Formula & Space group & System & Theory & Remark & Result & lab value \\
\hline
monoclinic Na$_{2}$Mn$_{2}$Si$_{2}$O$_{7}$ & No. 14 & - & r2SCAN+U & - & largest atomic moment 4.10 μB; magnetisation 0.00 T; lead of parallel spins over the best other order -17 meV per magnetic atom & - \\
tetragonal Be$_{2}$BPN$_{4}$ (123) & No. 82 & - & r²SCAN & may be polar & surface energy 3.00 J/m² & - \\
tetragonal Sc$_{4}$TcPt$_{11}$ & No. 139 & neutral Sc vacancy (VSc) & r²SCAN & - & change of the net moment by a vacancy 1.2 μB & - \\
triclinic ThP$_{2}$O$_{7}$ (011) & No. 2 & - & r²SCAN & - & surface energy 0.70 J/m² & - \\
orthorhombic Y$_{5}$RhSn$_{4}$ & No. 63 & - & r²SCAN & - & volume 26.6 Å³ per atom & - \\
Zr2TaRe3 & R-3m & - & r²SCAN & - & volume 18.0 Å³ per atom & - \\
monoclinic LiCd$_{5}$InS$_{7}$ & No. 6 & - & HSE06+D3 & - & computed band gap 2.20 eV & - \\
rhombohedral Li$_{12}$Ge$_{2}$S$_{5}$ & No. 166 & - & r²SCAN & - & bulk modulus 43 GPa & - \\
monoclinic LiMgCdGaO$_{4}$ & No. 7 & - & r²SCAN & - & computed band gap 2.76 eV & - \\
rhombohedral Ni$_{2}$Zr$_{25}$Br$_{48}$ & No. 160 & - & r2SCAN+rVV10 & - & volume 24.7 Å³ per atom & - \\
Cs2NiSb2 & Cmcm & - & r²SCAN & - & mean surface energy of the equilibrium shape 0.23 J/m²; share of the equilibrium shape on its main form of face 45 %; flatness of the equilibrium shape 1.06; elongation of the equilibrium shape 2.82; sphericity of the equilibrium shape 0.81; formation energy of a 5 nm particle -0.387 eV per atom & - \\
tetragonal ReAg$_{6}$Al$_{2}$ & No. 139 & - & GGA-PBEsol & - & bulk modulus 130 GPa & - \\
orthorhombic BiPdO$_{4}$ & No. 65 & - & r²SCAN & - & bulk modulus 172 GPa & - \\
rhombohedral RbHfZr$_{2}$TaN$_{5}$ & No. 160 & - & r²SCAN & - & volume 13.1 Å³ per atom & - \\
orthorhombic Li$_{4}$AgI$_{5}$ & No. 33 & - & HSE & - & computed band gap 4.61 eV & - \\
monoclinic Cu$_{2}$ScInO$_{4}$ & No. 10 & element: In & r²SCAN & - & mean screening shift of In 3d5/2 1.53 eV & - \\
monoclinic La$_{7}$Cu$_{8}$RhO$_{16}$ & No. 12 & - & r2SCANh & - & volume 17.1 Å³ per atom & - \\
monoclinic Ir$_{2}$Ga & No. 10 & - & r²SCAN & - & bulk modulus 281 GPa & - \\
Sc2Tc & I4/mmm & (001) surface & r²SCAN & - & work function 3.03 eV & - \\
Ni5Ge2 & Cmmm & - & r²SCAN & - & magnetic moment 0.00 μB per atom & - \\
hexagonal TlScHf$_{2}$N$_{2}$ & No. 194 & - & LDA & - & magnetic moment 0.00 μB per atom & - \\
monoclinic Zn$_{20}$Al$_{19}$As$_{18}$P$_{3}$S$_{20}$ (010) & No. 8 & - & r²SCAN & - & surface energy 0.58 J/m² & - \\
monoclinic AgIn$_{23}$Sb$_{8}$S$_{48}$ (011) & No. 6 & - & r²SCAN & - & surface energy 0.29 J/m² & - \\
rhombohedral Co$_{6}$GeSi & No. 166 & - & r²SCAN & - & magnetic moment 1.09 μB per atom & - \\
BiGaF8 & C2/m & - & r2SCAN+rVV10 & - & density 4.76 g/cm³; energy above competing phases 27 meV/atom; cohesive energy 3.61 eV/atom & - \\
CdIn2Se4 & P4122 & - & HSE & - & computed least direct gap 0.45 eV; computed band gap with spin-orbit coupling 0.37 eV & CdIn2Se4 (phase not stated): band gap 1.55 eV (298 K); CdIn2Se4 (α, P-42m): smallest direct gap 1.65 eV (thermoreflectance) \\
tetragonal Cu$_{4}$Si (121) & No. 87 & - & the study of adsorption in BEEF-vdW (on RPBE's structures) & - & spread of the adsorption energy of OH over BEEF-vdW's ensemble 0.33 eV; spread of the adsorption energy of Cl over BEEF-vdW's ensemble 0.15 eV; spread of the adsorption energy of Cl less that of OH over BEEF-vdW's ensemble 0.33 eV & - \\
monoclinic Ag$_{20}$Bi$_{3}$TcOF$_{31}$ & No. 8 & - & HSE & - & computed least direct gap 2.46 eV & - \\
monoclinic Sr$_{2}$SnSe$_{3}$ & No. 12 & - & derived from HSE06, and from the study of doping limits (r2SCAN+rVV10, against HSE06's band edges) & - & span between the two doping limits 0.92 eV & - \\
orthorhombic Mg$_{3}$Ni$_{4}$P$_{4}$ & No. 71 & - & r²SCAN & - & magnetic moment 0.00 μB per atom & - \\
cubic CsBa$_{7}$Sc$_{4}$Nb$_{4}$O$_{24}$ (210) & No. 215 & - & r²SCAN & - & surface energy 1.29 J/m² & - \\
triclinic KMo$_{6}$S$_{12}$ & No. 2 & - & r²SCAN & - & shear modulus 18 GPa; Young's modulus 45 GPa & - \\